AgBi₂ClSe₃ (space group P2₁/m), interstitial H | HSE06 | (+/-) thermodynamic transition level above the valence band edge: 0.89 eV | (+/-) thermodynamic transition level below the conduction band edge: 0.22 eV
GaSe (space group P-6m2), Se vacancy, site 2g at 0 0 0.35 | r²SCAN+rVV10 with HSE06 band edges | (0/-) thermodynamic transition level above the valence band edge: 1.06 eV | (0/-) thermodynamic transition level below the conduction band edge: 0.78 eV | (-/2-) thermodynamic transition level above the valence band edge: 1.46 eV | (-/2-) thermodynamic transition level below the conduction band edge: 0.38 eV